HSE06 gives 4H-Ge (space group P63/mmc) (started as P63/mmc) a calculated minimum direct energy gap of 0.631 eV.

r²SCANh predicts that Al3AsP2 (space group P3m1, No. 156) (uniaxial [1-100] strain of +0.75%) has a calculated minimum direct energy gap of 3.403 eV.

DD-RSH-CAM predicts that Se4TaTl3 (space group I-43m, No. 217) (fixed Tl3TaS4 cell) has a calculated minimum direct energy gap of 2.340 eV.

optB86b-vdW gives BiNa2SeTe3Y (space group Pm, No. 6) a calculated minimum direct energy gap of 1.576 eV.

PBEsol predicts that Cu2GaS4Sc (space group I-42m, No. 121) has a calculated minimum direct energy gap of 1.173 eV.

HISS+SOC gives AsB3GaN3 (space group R3m, No. 160) (remark: doubtful) a calculated minimum direct energy gap of 1.435 eV.

vdW-DF predicts that CdPb2SSe2 (space group Imm2, No. 44) has a calculated minimum direct energy gap of 1.399 eV.

r²SCAN predicts that C4N4PbS4Sr (space group C2, No. 5) has a calculated minimum direct energy gap of 3.330 eV.

GW (G0W0@PBE) predicts that half-Heusler BiNiY (space group F-43m, No. 216) (under 4 GPa pressure) has a calculated minimum direct energy gap of 1.405 eV.

DD-r²SCANH gives Cu2ZnSiS4 (space group Pc) (-1.2% biaxial strain in the (100) plane) a calculated minimum direct energy gap of 3.310 eV. In experiments on unstrained Cu2ZnSiS4 (wurtz-stannite, Pmn21), the smallest direct gap is 3.39 eV (single crystal, E perpendicular to c, extrapolated to 0 K, piezoreflectance).

PBEsol gives MgN2Zr (space group I4_1/amd, No. 141) (-3% equibiaxial strain in (001), other strain components zero) a calculated minimum direct energy gap of 0.431 eV.

mBJ predicts that NaAg3ZrSe4 (space group P-43m) has a calculated minimum direct energy gap of 2.592 eV.